Computed values

[DD-r2SCANH with spin-orbit coupling] Li2BaAs2 (I4/mmm): E_g^dir − E_g (DD-r2SCANH) = 0.32 eV